PBEsol gives Cs2CdSnBr5Cl (space group Amm2) (at 2 GPa) (remark: doubtful: the gap is so narrow that the bands may be inverted) a mean electron effective mass of 0.27 m_e.

PBEsol predicts that the copper indium aluminum oxide Cu2InAlO4 (space group No. 12) (under biaxial strain of -0.5% in the (001) plane) has a lattice constant a of 11.44 Å, a lattice constant b of 3.038 Å, a lattice constant c of 5.439 Å, a density of 5.904 g/cm³, a mean distance to the nearest neighbour of 1.878 Å and a shortest distance from In to its first shell of neighbours of 2.142 Å.

Experiment gives unstrained TiO2 (phase not stated) a band gap of 3.2 eV. GW (G0W0 from PBE) predicts that the titanium oxide TiO2 (space group No. 227) (uniaxial [001] strain of -1.6%) has a theoretical band gap of 5.35 eV.

rev-vdW-DF2 predicts that Sn2CGe (space group No. 156) has a volume of 23.1 Å³/atom.

PBE gives the hafnium zirconium titanium silicide HfZrTi2Si4 (space group No. 6) (uniaxial [001] strain of +3%) a longest distance from Hf to its first shell of neighbours of 2.879 Å and a mean transverse strain of -0.832 %.

PBE+D3(BJ) predicts that NaSbTe2 (space group No. 166) has a mean electron effective mass of 0.13 m_e.

PBEsol predicts that cubic LaOF (space group No. 216) (remark: without LO-TO splitting) has a highest zone-center phonon frequency of 359 cm-1.

PBE+D3(BJ) predicts that the lutetium gallium aluminum oxide LuGa2AlO6 (space group No. 8) (under biaxial strain of -3% in the (001) plane) has an energy relative to the unstrained cell of 17.71 meV/atom and a mean in-plane stress, positive in tension of -7.673 GPa.

As measured, BiSI (Pnma) has an optical gap of 1.64 eV (optical absorption). PBE+D3 predicts that demicheleite-(I) (BiSI) has a theoretical band gap of 1.65 eV.

PBEsol gives Ge2SeTe (space group No. 8) a volume of 24.0 Å³/atom.

PBE gives the indium gallium aluminum nitride InGa3AlN5 (space group No. 8) (uniaxial [100] strain of +3%) a mean electron effective mass of 0.13 m_e.

SevenNet-l3i5 (machine-learned potential) gives the yttrium aluminum oxide YAlO3 (space group No. 156) a lowest optical phonon at the zone centre (negative if imaginary) of 130.6 cm⁻¹.

PBE predicts that body-centered cubic Ru (remark: doubtful: the cell is unstable against strain in DFT) has an elastic constant C11 of 51.17 GPa, an elastic constant C12 of 397.6 GPa and an elastic constant C44 of 178.3 GPa.

PBEsol gives the indium scandium manganese oxide InScMn2O6 (space group No. 164) a net magnetic moment of 0.74 μB/atom.

PBE predicts that ZrNb3C2N2 (space group No. 6) (remark: doubtful: it includes the strain energy of another functional's geometry) has a formation energy of -0.81 eV/atom.

rev-vdW-DF2 gives PbGeO2 (space group No. 62) (in the CdGeO2 lattice) a hole mass (harmonic mean over directions) of 0.585 m_e.